Simulation summary

Crystal; Space group; System; Method; Remark; b(⁹¹Zr) (axial hf coupling, A∥ = a + 2b) [MHz]
HfO4Zr; Pc, #7; Ta atom occupying a Hf lattice site, polar orthorhombic phase, Hf and Zr in alternate (001) planes, charge -1, spin 1, about C1 symmetry, nucleus: Zr with 7 O at 2.05 to 2.33 Å, 3.36 Å from the atom with the most spin; HSE06; "hardly checked against measurements for such a metal; the isotropic part lacks core polarization"; -0.44